Relaxed structures from a DFT study of a free-standing (0001) film of 6 cation layers cut from wurtzite (P63mc) GaN; 2×2 cell, with 1 × (N³⁻ added on the positive face and N³⁻ taken off on the negative face) per 35 Å² cell

They can include metastable forms, forms that only their symmetry keeps from distorting, and reference structures, such as a clean host or a free molecule. Many lattices were held, and may come from another functional. Learned potentials proposed many of the starting structures, and made any amorphous part.

A film (24 Ga and 24 N atoms), relaxed in r2SCAN+rVV10:
48
Lattice="6.3693 0 0 3.1847 5.516 0 0 0 28.8" pbc="T T F"
N 6.379 1.878 7.002
N 4.816 4.585 7.002
N 7.943 4.586 6.996
Ga 6.381 3.684 7.523
Ga 1.402 0.809 7.569
Ga 4.987 0.808 7.569
Ga 3.194 3.915 7.569
N 1.62 0.935 9.527
N 4.771 0.933 9.527
N 3.194 3.665 9.527
N 6.382 3.684 9.564
Ga 6.379 1.867 10.141
Ga 4.807 4.59 10.141
Ga 3.196 1.845 10.161
Ga 7.954 4.592 10.151
N 3.195 1.844 12.122
N 6.377 1.838 12.113
N 4.78 4.603 12.113
N 7.976 4.605 12.128
Ga 1.599 0.923 12.731
Ga 4.787 0.928 12.748
Ga 3.198 3.682 12.748
Ga 6.374 3.68 12.733
N 1.6 0.923 14.69
N 4.785 0.933 14.718
N 3.201 3.677 14.718
N 6.369 3.677 14.708
Ga 3.175 1.833 15.34
Ga 6.394 1.834 15.338
Ga 4.786 4.62 15.338
Ga 7.968 4.6 15.306
N 3.158 1.823 17.314
N 6.41 1.823 17.313
N 4.784 4.639 17.313
N 7.968 4.6 17.256
Ga 4.784 0.937 17.861
Ga 3.204 3.674 17.861
Ga 6.364 3.674 17.862
Ga 1.599 0.923 18.117
N 4.784 0.903 19.801
N 3.175 3.691 19.801
N 6.394 3.691 19.801
Ga 7.969 4.601 20.076
N 1.6 0.923 20.277
Ga 3.356 1.937 20.687
Ga 6.213 1.937 20.687
Ga 4.784 4.411 20.687
N 4.784 2.762 21.804

A film (24 Ga and 24 N atoms), relaxed in r2SCAN+rVV10:
48
Lattice="6.3693 0 0 3.1847 5.516 0 0 0 28.8" pbc="T T F"
N 4.724 2.789 6.999
N 7.968 2.789 6.994
N 9.53 5.495 6.994
Ga 3.16 3.691 7.527
Ga 1.363 1.052 7.571
Ga 4.959 1.051 7.573
Ga 6.347 3.454 7.572
N 1.593 0.919 9.531
N 4.732 0.918 9.533
N 6.348 3.718 9.533
N 3.161 3.691 9.572
Ga 3.163 1.87 10.156
Ga 6.347 1.852 10.167
Ga 4.74 4.6 10.156
Ga 7.954 4.601 10.165
N 3.167 1.849 12.129
N 6.349 1.852 12.116
N 4.76 4.609 12.129
N 7.941 4.61 12.143
Ga 1.579 0.928 12.74
Ga 3.17 3.687 12.749
Ga 4.753 0.933 12.755
Ga 6.346 3.694 12.755
N 1.574 0.932 14.697
N 4.762 0.942 14.723
N 3.177 3.684 14.722
N 6.345 3.683 14.723
Ga 3.151 1.842 15.346
Ga 6.37 1.841 15.35
Ga 4.76 4.628 15.346
Ga 7.947 4.608 15.311
N 3.136 1.832 17.319
N 6.389 1.832 17.321
N 4.763 4.649 17.319
N 7.947 4.61 17.259
Ga 4.762 0.947 17.865
Ga 3.183 3.684 17.864
Ga 6.343 3.684 17.865
Ga 1.578 0.932 18.125
N 4.763 0.914 19.804
N 3.154 3.702 19.803
N 6.374 3.702 19.804
Ga 7.949 4.611 20.078
N 1.579 0.934 20.279
Ga 3.336 1.948 20.689
Ga 6.192 1.948 20.689
Ga 4.764 4.422 20.689
N 4.764 2.773 21.806
